First-principles data

PBEsol predicts that Hf2Ir2Co2ZnIn (P-4m2) (remark: doubtful) has a mixing energy relative to HfIrCoIn and HfIrCoZn in the F-43m structure of 8.523 meV/atom. PBEsol+D3(BJ) predicts that a two-dimensional crystal of ordered Sb2S0.5Te2.5 (No. 12) (1 layer thick) has an ionisation energy of 4.7 eV. PBEsol gives In4BaSb2(010) surface (No. 12) (12.7 Å slab) a mean density of states in a window of roughly ±0.2 eV centred on E_F of 0.412 states/eV per atom. PBEsol gives a neutral vacant N site (VN) (site 2 of 4) in Zr8N7 (No. 12) (30-atom supercell, Zr-rich conditions) a defect formation energy of -0.3 eV. PBEsol gives a (110) surface slab of PdPtFe3Mn (approximately 8 Å thick, indexed in the ordered unit cell, with Cr on the outermost Mn sites) (remark: doubtful) a mean density of states in a window of roughly ±0.2 eV centred on E_F of 0.951 states/eV per atom, a spin polarization around the Fermi energy of -37.53 % and a largest atomic spin magnetic moment of 2.906 Bohr magnetons. rVV10 predicts that a sheet of AgCuS6 (C2/m) (1 layer) (remark: doubtful: the cell's symmetry or starting geometry may have kept it from a lower structure) has an E_form of 0.0 eV per atom. r2SCAN+D3(BJ) predicts that Sr substituting for La in NaLa2RuO6 (P21/c) (1 in 8) (remark: not the ground state) has a computed largest gap near E_F of 0.961 eV and a computed highest occupied to lowest unoccupied eigenvalue gap of 0.000 eV. r2SCAN gives Ga2CuRu (No. 123) an atomic volume of 13 Å³/atom. PBEsol gives periclase (magnesia) an optical transition energy (median) of 11.08 eV. PBEsol predicts that BaSr2TeS2 (Cc) has a v_L (polycrystal) of 4.153 km s⁻¹, an aggregate shear-wave velocity V_S of 2.392 km s⁻¹ and a θ_D^el of 250.3 K. SevenNet-0 (machine-learned potential) predicts that a neutral vacant S site (VS) (site 7 of 8) in WNbS4 (No. 160) (36-site supercell, all Δμ = 0 relative to the elemental phases) (remark: doubtful: it includes the strain energy of another functional's geometry) has a defect formation energy of 2.8 eV. HSE12 gives Ti2Hf3C2N3(010) surface (No. 44) (8.9 Å slab) a computed electronic band gap of 0.0 eV.